Calculated properties

crystal, space group, case, functional, remark, energy of formation [eV/atom], experiment
ordered SnS0.5Se1.5, "Pmn2_1, orthorhombic", "isolated sheet, 1L nanosheet", r²SCAN+D3(BJ), -, -0.39, -
CdRb2SbH, "P2_1/m, monoclinic", -, HSE, -, -0.36, -
YGa3, R-3m, -, GGA-PBEsol, -, -0.60, -
ZrPd2Au intermetallic, "I4/mmm, tetragonal", -, GGA-PBEsol, -, -0.76, -
La3In2Ga intermetallic, "P-3m1, trigonal", -, r²SCAN+SOC, doubtful: it includes the strain energy of another functional's geometry, -0.63, -
nickel tin arsenide Ni8SnAs2, "P-1, triclinic", -, r²SCAN, -, -0.16, -
Al4La2SrBaO12, "I4/mmm, tetragonal", -, r²SCAN, -, -3.27, -
SnMg2GeO6, "C2/m, monoclinic", -, SevenNet-0 (machine-learned potential), -, -2.01, -
Zr3Ti4As4, Immm, -, MACE-MPA-0 (machine-learned potential), -, -0.90, -
InAgSO, "P2/m, monoclinic", -, HSE, doubtful: the cell's symmetry or starting geometry may have kept it from a lower structure, -0.68, -
copper indium aluminum telluride Cu2InAlTe4, "I-4, tetragonal", -, r²SCAN-L, doubtful: it includes the strain energy of another functional's geometry, -0.37, -
Mo2C, Pnnm, -, N12, doubtful: it includes the strain energy of another functional's geometry, -0.25, "Mo2C (phase not stated): formation enthalpy = -11 kcal/mol (298 K, combustion calorimetry)"
VCu3SSe3, "R3m, rhombohedral", -, LDA, doubtful: it includes the strain energy of another functional's geometry, -0.48, -
Zr2Ni2In intermetallic, "Cmmm, orthorhombic", -, r²SCAN+rVV10, -, -0.52, -
La3MnInS7, P63, -, r²SCAN, not the ground state, -1.95, -
Hg3Zn3Se2S2Te2, Cm, -, vdW-DF-C09, doubtful: it includes the strain energy of another functional's geometry, -0.36, -